With HSE06, we obtain for molecular O$_{2}$ at an interstitial site in a-InGaZnO$_{4}$ generated with a cooling rate of 3 K/ps (at a site beside a void where it rests at charge 0 as a triplet O2 molecule, with O bonded to Zn at 2.43 Å, and O bonded to no metal) (remark: a learned potential made the glass; not checked against measurements, and a related check on crystals missed; one site in one model) a (-2/-1) level's depth below the conduction band minimum of 0.58 eV.